Computed values

Formula, Space group, System, Method, Remark, Result
HgZn₂S₃, Cmc2₁, -, r²SCAN with spin-orbit coupling, -, "r2SCAN Rashba coefficient αR at the CBM 0.02 eV Å; ΔE_valley (VBM, r2SCAN) 0.000 meV"
BaAgP₃O₉, P-6c2, -, hybrid DFT (HSE06), -, calculated minimum direct band gap 4.92 eV
CsSb2F7, C2, -, DFT (r2SCAN), -, ΔEf -2.65 eV per atom
Sr₃O(O₂)₂, I4/mmm, -, DFT (r2SCAN), -, high-frequency dielectric constant ε∞ 3.28; minimum optical phonon frequency at q = 0 -93 1/cm; ω_max(Γ) with LO–TO splitting 959 1/cm
Li6AgBiO6, R-3m, -, DFT (r2SCAN), -, ΔEf -1.60 eV per atom
TlHf2Se6, Immm, -, r²SCAN+rVV10, -, average volume per atom 24.5 A^3/atom
HfGeTe, P4/nmm, -, DFT (r2SCAN), -, ΔEf -0.76 eV per atom
KCu₂NbS₄, P2, -, r²SCAN+rVV10, -, magnetization M 0.00 μ_B/atom
LiOH, P4/nmm, -, "the Bethe-Salpeter equation (on r²SCAN's bands, from G0W0's gap)", -, calculated first bright exciton energy (based on the G0W0 gap) 6.74 eV
NaLiCu₂O₄, P-1, -, DFT (r2SCAN), -, density 4.42 g cm⁻³; E_compound − E_competing phases 35 meV/atom
Mg₂Ga₂O₅, C2/m, -, DFT (r2SCAN), -, high-frequency dielectric constant ε∞ (r2SCAN) 3.47
KNaBr₂, R-3m, -, the Bethe-Salpeter equation (on r²SCAN's bands), -, S1 exciton binding energy (BSE) 0.784 eV; energy of the first bright exciton relative to the lowest singlet exciton 0.000 meV; splitting between the lowest singlet and the first non-dark singlet 0.000 meV
La₃RhIr₂Sn₃, P-62m, -, DFT (r2SCAN), -, magnetization M 0.00 μ_B/atom
CuZn₂RhO₄, P-3m1, temperature: 300, "Boltzmann equation in PET-MAD, on a structure that the potential relaxed and DFT didn't", -, "proportion of lattice thermal conductivity due to interband phonon tunnelling at 300 K (Boltzmann transport, machine-learned interatomic potential) 1 %; proportion of heat-carrying phonon scattering due to 4-phonon interactions at 300 K (Peierls-Boltzmann equation, machine-learning force field) 9 %; phonon mean free path at which the normalized cumulative κL reaches 0.5 (BTE with an MLFF, T = 300 K) 66.0 nm"
Tl2SBr6, Fm-3m, -, r²SCAN+rVV10, -, calculated band gap 1.38 eV
BaPd₂P₂, P4/mmm, -, DFT (PBEsol), -, ρ(300 K) 21.8 μΩ·cm
CuTeSe, Pmn21, -, linear response in PBEsol, -, λ 0.61
CaSb₂O₄, C2/m, -, r²SCAN+rVV10, -, effective hole mass mh* along the direction of largest mass 4.11 m₀; splitting between the top two valence bands at the VBM 0.26 eV; smallest vertical gap to the next band up among states near the conduction band edge 0.06 eV; minimum splitting between the top two valence bands near the VBM 0.02 eV
CuAl₃P₂S₂, Pmn2₁, -, DFT (r2SCAN), -, density 2.89 g cm⁻³; E_compound − E_competing phases 49 meV/atom; crystal binding energy relative to isolated atoms 4.23 eV per atom
La2MgO4, Cmce, -, r²SCAN+rVV10, -, average volume per atom 13.6 A^3/atom
Zr₆ReBi₂, P-62m, -, DFT (PBEsol), -, magnetization M 0.00 μ_B/atom
PdBe₄Zn, P6₃mc, -, DFT (r2SCAN), -, current spin polarisation (positive for majority spin) 0.0 %
LiY₂Si₂, P4/mbm, -, "r²SCAN, for the best-conducting or the mean polarisation", above a zero of ε1 at 0.99 eV that is too damped to count, energy of the lowest-lying plasmon mode for the most conducting or the mean polarization 14.59 eV
LiPdTe, F-43m, -, anisotropic Eliashberg theory in r²SCAN, -, anisotropic Eliashberg Tc (r2SCAN) 1.5 K